Computed values

bare Si(100) in the p(2×2) buckled-dimer reconstruction, C atom (bonded to 3 H and Si; one of 3 alike) of intact adsorbed SiHMe3, 0.85 nm⁻² coverage by r²SCAN ΔSCF on r²SCAN+rVV10 geometries (remark: its lab check passed, but had no case like this) -> C 1s XPS binding energy referred to the vacuum level of the surface before adsorption and calibrated to a single measured peak 289.54 eV
bare W(110) slab, C atom (in CO; bonded to O, and to 4 W of the surface) of the adsorbed product of the step CoCp(CO)2 → Co(C5H5)(CO)* + CO*, 0.88 nm⁻² coverage by PBEsol ΔSCF on r²SCAN+rVV10 geometries (remark: its lab check passed, but had no case like this; the product may have lower forms) -> binding energy of the C 1s photoemission line (zero at the Fermi level, calibrated using one measured line) 284.98 eV
dried a-SiO₂ with strained, exposed Si atoms and 1.4 free OH groups per nm², C atom (in C3H6O; bonded to 3 H and C; 0.2 Å above the adsorbate-free surface's top heavy atom) of reacted acetone (inserted into a surface Si-O bond), 0.69 nm⁻² coverage by r²SCAN ΔSCF on r²SCAN+rVV10 geometries (remark: its lab check passed, but had no case like this; one small patch, and a learned potential made the glass; the surface is metastable, as it has a lower form; other products may be lower) -> C 1s XPS binding energy referred to the vacuum level of the surface before adsorption and calibrated to a single measured peak 290.54 eV
bare Cu(111) slab, C atom (bonded to O and 2 C, and to Cu of the surface; C-O 1.31 Å, C-C 1.40 to 1.53 Å, C-surface Cu 2.36 Å) of intact adsorbed hexafluoroacetylacetone (enol), 1.14 nm⁻² coverage by r²SCAN ΔSCF on r²SCAN+rVV10 geometries (remark: its lab check passed, but had no case like this) -> binding energy of the C 1s photoemission line (zero at the Fermi level, calibrated using one measured line) 285.71 eV
bare Mo(110) slab, C atom (bonded to 3 H and C) of intact adsorbed acetic acid, 0.89 nm⁻² coverage by PBEsol ΔSCF on r²SCAN+rVV10 geometries -> binding energy of the C 1s photoemission line (zero at the Fermi level, calibrated using one measured line) 285.07 eV
gaseous chlorodimethylaluminium (AlMe2Cl), C atom (bonded to 3 H and Al; one of 2 alike), molecule in isolation by RPBE ΔSCF on r²SCAN+rVV10 geometries (remark: its lab check passed, but lacked some of these elements) -> C 1s XPS binding energy on the vacuum scale with single-line experimental calibration 289.88 eV, ΔE_B(C 1s) relative to C bound to 4 H in CH₄(g) -0.96 eV
a-InGaZnO₄ functionalized with OH at 6.9 groups/nm², C atom (in C6H17N2OZr; bonded to 2 H, N and C; one of 2 alike) of the adsorbed product of the step O-Zr(NEtMe)3* + H2O → O-Zr(NEtMe)2(OH)* + HNEtMe (earlier: Zr(NEtMe)4 binds at O-H and loses NEtMe as HNEtMe), 0.86 nm⁻² coverage by r²SCAN ΔSCF on r²SCAN+rVV10 geometries (remark: its lab check passed, but had no case like this; one small patch, and a learned potential made the glass; the surface is metastable, as it has a lower form; the product may have lower forms) -> C 1s XPS binding energy referred to the vacuum level of the surface before adsorption and calibrated to a single measured peak 290.54 eV
gaseous (hexafluoroacetylacetonato)(vinyltrimethylsilane)copper (Cu(hfac)(vtms)), C atom (bonded to H, C, Si and Cu), isolated molecule by RPBE ΔSCF on r²SCAN+rVV10 geometries (remark: its lab check passed, but lacked some of these elements) -> C 1s XPS binding energy on the vacuum scale with single-line experimental calibration 290.06 eV, ΔE_B(C 1s) relative to C bound to 4 H in CH₄(g) -0.78 eV
p(2×2)-O/Ir(111) (0.25 ML, fcc hollow), C atom (in C5H5; bonded to H and 2 C, and to Ir of the surface; one of 5 alike) of the adsorbed product of the step RuCp2 → Ru(C5H5)* + C5H5*, 0.98 nm⁻² coverage by PBEsol ΔSCF on r²SCAN+rVV10 geometries (remark: its lab check passed, but had no case like this; the product may have lower forms) -> binding energy of the C 1s photoemission line (zero at the Fermi level, calibrated using one measured line) 284.22 eV
clean TiN(100), C atom (in C4F5; bonded to C and 2 F; one of 2 alike) of reacted hexafluorobutadiene (split into C4F5 (on Ti) and F (on Ti)), 0.86 nm⁻² coverage by RPBE ΔSCF on r²SCAN+rVV10 geometries (remark: its lab check passed, but had no case like this; other products may be lower) -> binding energy of the C 1s photoemission line (zero at the Fermi level, calibrated using one measured line) 288.13 eV
pristine (001) facet of C54-type TiSi₂, C atom (bonded to H, 2 C and Co; one of 5 alike) of intact adsorbed CoCp(CO)2, 0.64 nm⁻² coverage by RPBE ΔSCF on r²SCAN+rVV10 geometries (remark: its lab check passed, but had no case like this; the thin slab distorts; the surface is metastable, as it has a lower form; at best metastable, as a reacted form is lower; a bond of the surface opens) -> binding energy of the C 1s photoemission line (zero at the Fermi level, calibrated using one measured line) 284.83 eV
gaseous 1,3-diisopropyltriazene (Htriaz), C atom (bonded to 3 H and C; C-C 1.52 Å; one of 2 alike), molecule in isolation by RPBE ΔSCF on r²SCAN+rVV10 geometries -> C 1s XPS binding energy on the vacuum scale with single-line experimental calibration 290.15 eV, ΔE_B(C 1s) relative to C bound to 4 H in CH₄(g) -0.69 eV